Computed values

compound & space group & system & functional & remark & result \\
\hline
amorphous InGaZnO4 (cooled at 3 K/ps) & - & O atom (neighbours Ga at 1.86 Å (which has 3 O), Zn at 1.93 Å (4 O), In at 2.15 Å (5 O); 2.1 Å from the defect) at an O vacancy (charge 0; the missing O was bonded to 3 Ga; nearest metals Ga at 1.7 Å, Ga at 1.9 Å, Ga at 2.4 Å, Ga at 2.8 Å and Zn at 3.3 Å) & LAK with a full core hole on r2SCAN geometries & such values missed their lab check; a learned potential made the glass & oxygen K-edge absorption threshold shift ΔE relative to the same atom in the absence of the defect -0.33 eV; O K-edge XANES centroid shift (same atom, with defect minus without) -0.18 eV \\
α-cristobalite SiO2(101) surface with 4.9 single silanol groups per nm² & - & Cl atom (in AlClH2N; bonded to Al) of the adsorbed product of the step O-AlCl2* + NH3 → O-AlCl(NH2)* + HCl (earlier: AlCl3 monomer binds at O-H and loses Cl as HCl), coverage 0.61 per nm² & r2SCAN ΔSCF on r2SCAN+rVV10 geometries & not checked against measurements; the product may have lower forms & Cl 2p3/2 core-level shift (CLS) from the line of Cl bound to Al in gas-phase AlCl3 -1.37 eV; initial-state contribution to the Cl 2p3/2 core-level shift relative to Cl bonded to Al in gas-phase AlCl3 -0.72 eV; final-state relaxation contribution to the Cl 2p3/2 chemical shift from chlorine bonded to aluminum in the free AlCl3 molecule -0.65 eV \\
tungsten disilicide (WSi2) & I4/mmm & germanium dopant on a silicon site & RPBE & not checked against measurements & formation energy relative to the most stable Ge site in the extreme W-rich limit, where a native defect has zero formation energy 0.00 eV; formation energy relative to the most stable Ge site in the extreme Si-rich limit, where a native defect has zero formation energy 0.00 eV; formation energy relative to the most stable Ge site, at the midpoint of the chemical potential range 0.00 eV \\
gaseous HfCl3(O2CH)⁺ & - & doublet, cation of: trichloro(formato)hafnium & ωB97X-D3(BJ) & - & zero point energy (ZPE) 0.751 eV; minimum harmonic frequency ω_min 50 cm^-1; largest harmonic wavenumber 3172 cm^-1 \\
the reaction Al(CH3)2I* → Al(CH3)I* + CH3* on Mo(111) & - & - & RPBE//rev-vdW-DF2 & this method puts whole depositions too far uphill & energy change of the surface reaction, each species adsorbed on its own 0.07 eV \\
3C polytype of SiC (F-43m) with arsenic substituting for 6.25% of the carbon at a dopant density of 3.0×10²¹ cm⁻³ & - & periodic array of neutral dopants, at the undoped r2SCAN lattice, no spin-orbit coupling & r²SCAN & the same calculation in HSE06 missed its lab check & theoretical band gap change of the undoped host at the same electron concentration in a jellium background -0.027 eV; optical effective mass for the same electron doping modelled by a uniform neutralising background instead of dopants 0.411 m₀; unscreened free-carrier plasma energy of the undoped crystal with as many electrons and a uniform neutralising background 3.18 eV \\
gas-phase reaction SiCl4 → SiCl3 + Cl & - & - & a collision-limit estimate on ωB97M(2)//PBE0-D3(BJ) with Lindemann falloff & not checked against measurements & upper bound on the rate constant as log10(k/s⁻¹), 300 °C, 100 Pa N2 -24.9 \\
thermal ALD of TiSi on Si-terminated TiSi(210) (axes b < c < a) from TiCl4, then SiHCl3, then H2 & - & doses: 10 Pa for 2 s then 100 Pa for 10 s then 100 Pa for 10 s, with 5 s purges & a mean-field microkinetic model on rev-vdW-DF2 (worse than guessing on published processes) & this model missed its lab check; no growth of TiSi, with solid TiCl3 favoured; that may be false, as this functional puts deposition too far uphill & net growth per cycle of silicon at a deposition temperature of 100 °C 0.00 atoms/nm²; net growth per cycle of titanium at a deposition temperature of 100 °C 0.00 atoms/nm² \\
[Pb(C3H4N2)(OH)(H2O)2]⁺ dissolved in water & - & seesaw, singlet, ligand bound by 1 ring N, protonated at ring N; ligand, in any protonation state: imidazole & ωB97M-V/SMD//B3LYP-D4 with no outer waters & - & E(HOMO) -9.290 eV; LUMO energy (may be a diffuse state) 0.725 eV; ΔG_solv (implicit solvent) -316.5 kJ/mol; dipole moment about the center of mass 13.03 D \\
gas-phase reaction SnH3(NEtMe) → SnH3(NHMe) + C2H4 & - & - & CCSD(T)//PBE0-D3(BJ) & not checked against measurements & single-step barrier height in enthalpy at 298 K 257.9 kJ/mol \\
lithium-doped ZrO2, monoclinic P21/c polymorph, 6.25% cation-site substitution, 4.69% of O sites vacant as compensation & - & stress-free, one quasi-random Zr30Li2O61 cell & DFT-LDA & not checked against measurements & ε_∞ (mean) 5.06 \\
disordered RuO2 layer on Ru(0001), with 3.8 OH per nm² (a model of ruthenium's native oxide) & - & tricarbonyl(trimethylenemethane)ruthenium adsorbed on a full inhibitor layer of acetic acid (bound by AcOH + OH* → C2H3O2* + H2O; 3.8 per nm²), 1.57 nm² cell, gas at 10 Pa & transition-state theory on optB88-vdW//r2SCAN+rVV10 & not checked against measurements; its electronic state is in doubt; one patch of a glass that a learned potential made; with estimated vibrations & base-10 logarithm of the equilibrium fractional coverage of the intact adsorbate at 250 °C, without reactions -4.7 \\
the reaction Al(CH3CH(CH2)CH3)(acac)* → Al(acac)* + CH3CH(CH2)CH3* on Al/Co-terminated CoAl(110) & - & acac: acetylacetonate & rev-vdW-DF2 & this method puts whole depositions too far uphill; the program warned about an electronic state & energy change of the surface reaction, each species adsorbed on its own 0.23 eV \\
ZnO, layered hexagonal, buckling suppressed by constraint, Mg dopant on 8.33% of cation sites & - & stress-free, one quasi-random Zn44Mg4O48 cell & r2SCAN+rVV10 & not checked against measurements & cell parameter a 3.419 Å; lattice constant c 4.419 Å \\
bare Cu(111) slab & - & H2O adsorbed on a full inhibitor layer of methanethiol (bound by MeSH → CH3S* + ½ H2; 6.1 per nm²), 1.48 nm² cell & r2SCAN+rVV10 & - & d_min(H_molecule–S_surface) 2.38 Å; Bader net charge of the adsorbate -0.03 e \\
amorphous multicomponent oxide with In, Ga and Zn cations in a mole ratio of 1:1:2 & - & Zn atom (bonded to 4 O at 1.91 to 2.04 Å), defect-free, quenched sample 5 & r2SCAN with semicore states & such values missed their lab check; a learned potential made the glass & ⁶⁷Zn quadrupolar coupling constant C_Q -13.5 MHz \\
Ge-substituted In2O3 (Ia-3, 6.25% of the In sublattice, dopant concentration 1.9×10²¹ cm⁻³) & - & periodic array of neutral dopants, site beside 6 O, at the undoped r2SCAN lattice, site symmetry -3, no spin-orbit coupling & HSE06 on r2SCAN geometries & not checked against measurements; another form is close in energy, and other methods may prefer it & penetration of the Fermi level into the conduction band 1.786 eV \\
dysprosium(III) oxide (Dy2O3) & Ia-3 & carbon dopant on an oxygen site & DD-RSH-CAM & a charge may not be stable & PL band width W(300 K) for hole capture by the +3 state 0.95 eV \\
cobalt disilicide (CoSi2) & Fm-3m & off-center substitutional W at the Co site & RPBE + defect scattering theory & not checked against measurements & residual resistivity per atomic percent in the dilute limit 21.4 μΩ cm per at.% \\
bare monoclinic HfO2(-111) & - & ordered monolayer of the thiol C11H24S (R-SH → RS* + H*, R = undecyl, H* on a surface anion), 4.58 molecules per nm², 2 per cell & r2SCAN+rVV10 on rev-vdW-DF2 geometries & this kind of calculation missed its lab check; such changes were mostly too negative; protons moved, so the layer isn't quite the equation's product & ΔWF upon coating (vacuum-level offset, band bending not included) -0.78 eV \\
near-interface N-Si2 dangling bond in the Si3N4/Si(001) system & - & 0.4 Å into the Si from interface 1, total charge 0, reaction: N• + H2 → N-H + H & HSE & one path at one site in one model; the released atom ends up bonded, not free; not checked against measurements & TS energy referenced to the separated reactants, neutral dangling bond and gas-phase H2 0.98 eV; reaction energy at infinite separation of reactants and products 0.44 eV \\
supported Co_3 cluster on a single layer of MoSe2 & - & lowest form found, unreacted with the surface & rev-vdW-DF2 & the same calculation in r2SCAN+rVV10 missed its lab check; an atom lies within the surface; rests on an intact structure that is metastable against reacting with the surface & single-atom removal energy, referenced to an isolated adatom on the surface 0.65 eV \\
reaction AlCpCl* → AlCl* + (Cp)* on Al-terminated RuAl(100) & - & - & optB88-vdW//rev-vdW-DF2 & the same calculation in rev-vdW-DF2 missed its lab check; no saddle, and the path may rise further & energy barrier of the proposed pathway from the adsorbed reactant 0.31 eV \\
Al3Sc & - & (132) surface, L12 structure, unreconstructed, vicinal to (111), second lowest-energy edge termination in PBEsol at midway chemical potentials, whose least coordinated atom is Al with 6 neighbours, with 0.33 fewer Sc atoms per period than the crystal and its terraces would have & GGA-PBEsol & not checked against measurements & E_surf (chemical potentials midway between the pure elements' limits) 1.73 J/m^2 \\
clean Si(100)-p(2×2) surface with asymmetric dimers & - & surface Si atom (bonded to 3 Si, and to Cl of the adsorbate; 0.3 Å below the adsorbate-free surface's top heavy atom; one of 2 alike) beside reacted MoOCl4 (split into Cl2MoO (on Si) and 2 × Cl (on Si)), coverage 0.85 per nm² & r2SCAN ΔSCF on r2SCAN+rVV10 geometries & its lab check passed, but had no case like this; other products may be lower & Si 2p3/2 binding energy (referenced to the vacuum level of the adsorbate-free surface, calibrated to one measured line) 105.14 eV; Si 2p3/2 binding energy shift relative to the substrate peak 0.90 eV; Si 2p3/2 initial-state shift vs. the substrate line 0.67 eV; Si 2p3/2 final-state shift vs. the substrate line 0.23 eV \\
gaseous CF3C(O)CCOH & - & 10 Pa in 100 Pa of N2 & unimolecular rate theory on r2SCAN-D4//PBE0-D3(BJ) & the same calculation in ωB97M-V missed its lab check on main-group rates; faster routes may be missing & log10 of an upper bound on the total one-step unimolecular decomposition rate in s⁻¹ at 100 °C -15.5; log10 of an upper bound on the total one-step unimolecular decomposition rate in s⁻¹ at 200 °C -8.2; log10 of an upper bound on the total one-step unimolecular decomposition rate in s⁻¹ at 300 °C -3.5; log10 of an upper bound on the total one-step unimolecular decomposition rate in s⁻¹ at 400 °C -0.5; temperature at which the upper bound on the total single-step unimolecular decomposition rate constant reaches 0.01 s⁻¹ 345 °C \\
amorphous multicomponent oxide with In, Ga and Zn cations in a mole ratio of 2:1:2 & - & O atom (neighbours Ga at 1.85 Å (which has 3 O), Zn at 2.11 Å (5 O), Zn at 2.15 Å (5 O), In at 2.30 Å (5 O); 2.78 Å from the defect) at an O vacancy (charge +1; the missing O was bonded to 2 In, 1 Ga and 1 Zn; nearest metals Ga at 1.8 Å, Zn at 1.9 Å, In at 2.7 Å, In at 2.8 Å and Zn at 3.3 Å) & r²SCAN & not checked against measurements; a learned potential made the glass; this form is never the stable one in HSE06 & one-third of the trace of the ¹⁷O hyperfine tensor -33.5 MHz; ¹⁷O hyperfine tensor eigenvalue closest to zero -24.3 MHz; ¹⁷O hyperfine coupling A_yy (intermediate-magnitude principal value) -24.6 MHz; ¹⁷O HFC tensor principal value of greatest magnitude -51.5 MHz \\
the Pd vacancy on Pd-terminated Fe2P-type Pd2Si(10-11) & - & ideal cut, lowest-energy termination & RPBE & the same calculation in r2SCAN missed its lab check on pure metals' adatoms; a lower path may exist; the crystal distorts easily, so it may depend on the cell; the path runs obliquely to this direction & diffusion barrier E_m along [010] 1.49 eV; diffusion activation energy Q = E_f + E_m along [010], stoichiometric crystal at 300 °C 1.83 eV; hopping barrier across [010] 1.49 eV; activation energy for diffusion perpendicular to [010] (formation + migration), stoichiometric crystal at 300 °C 1.83 eV \\
borophosphosilicate glass with three B and two P to 14 Si (modelled as Si28B6P4O75) & - & one triplet O2 molecule, at one cell's lowest site, centred 3.01 Å from the nearest atom of the undisturbed glass, closest contact O to O 3.05 Å & PBE0-D3(BJ) on r2SCAN+rVV10 geometries & not checked against measurements; the glass is a bond-switching model; the search can miss sites where the gas takes an electron or reacts & dissolution energy (referenced to the free gas, negative if favorable) -0.20 eV \\
substitutional nitrogen impurity (N_O) in an amorphous oxide of In and Zn in the atomic ratio 2:1 & - & at an O site originally bonded to In at 2.09 Å, In at 2.22 Å, In at 2.25 Å, Zn at 2.47 Å, Fermi level at the conduction band minimum, against ½N2 and ½O2 & DD-PBE0 & a learned potential made the glass; not checked against measurements, and a related check on crystals missed; a single hole may be bound too weakly; one site in one model & formation energy at charge 0 4.72 eV \\
rutile cell of 24 TiO2 formula units with 2 Ti replaced with Ga and 1 O atom removed & - & lowest arrangement found, stress-free, space group Amm2, the ideal rutile cell's axes a ≤ b, single domain at 0 K and fixed strain & GGA-PBEsol & the same calculation in r2SCAN+rVV10 missed its lab check; a very soft mode makes the permittivity uncertain along one axis; functionals disagree over twofold along one direction; its symmetry isn't settled; undoped rutile TiO2 comes out much too soft & lowest principal value of the static dielectric constant κ 170; second-largest principal static dielectric constant 207; lower bound on the highest principal static permittivity 950 \\
monoclinic (P21/c) Hf0.5Zr0.5O2 with Ti on 18.8% of the cation sites & - & stress-free, one quasi-random Hf13Zr13Ti6O64 cell & HSE & not checked against measurements & ε_∞ (mean) 4.61 \\